Computed values

r2SCAN run on magnesium gallium oxide Mg2Ga2O3 (space group Pm, no. 6) finished: theoretical density = 4.73 g cm⁻³, ΔE vs. competing phases = 67 meV atom⁻¹, E_coh per atom = 4.66 eV/atom, density of states at the Fermi energy = 0.06 per eV per atom
r2SCAN run on yttrium silicide Y9Si46 (space group P321, no. 150), without spin polarization finished: theoretical density = 3.12 g cm⁻³, E_coh per atom = 4.87 eV/atom, density of states at the Fermi energy = 0.122 per eV per atom
r²SCAN+rVV10 run on BiP2O6F (space group P42/mcm) finished: theoretical density = 4.33 g cm⁻³, ΔE vs. competing phases = 197 meV atom⁻¹, E_coh per atom = 4.83 eV/atom
r²SCAN+rVV10 run on scandium zirconium telluride Sc2ZrTe5 (space group P1, no. 1), without spin polarization finished: theoretical density = 5.54 g cm⁻³, E_coh per atom = 4.55 eV/atom